Simulation summary

[DFT (PBEsol)] CeNiGe3 in Fmm2: DOS within ~0.4 eV of E_F = 1.909 states/eV per atom, degree of spin polarisation around E_F = 48.96 %, Γ-point frequency of the computational cell's topmost phonon branch = 290.4 cm-1, maximum site-projected spin moment = 0.598 μ_B
[SOGGA] TaVCu6Zn4 in I4/mmm, No. 139, under an applied pressure of 10 GPa: DOS within ~0.4 eV of E_F = 0.464 states/eV per atom
[PBEsol+SOC] Mn6SSe2Te3 in Pm (remark: not the ground state): DOS within ~0.4 eV of E_F = 0.549 states/eV per atom, maximum site-projected spin moment = 4.352 μ_B, highest atom-resolved orbital moment m_L in absolute value = 0.022 μ_B
[vdW-DF2] HfIn2Pt2 in C2/m: DOS within ~0.4 eV of E_F = 0.408 states/eV per atom
[LDA (VWN)] WSi5C6 in P3m1, No. 156: DOS within ~0.4 eV of E_F = 0.180 states/eV per atom
[DFT (PBEsol)] cadmium selenide in P6222, No. 180: DOS within ~0.4 eV of E_F = 0.044 states/eV per atom
[DFT-LDA] Ta10ZrV in C2/m: DOS within ~0.4 eV of E_F = 1.457 states/eV per atom
[r2SCAN meta-GGA] tungsten pentafluoride in C2/c, No. 15, (001) in-plane biaxial strain of +2.4%: DOS within ~0.4 eV of E_F = 0.543 states/eV per atom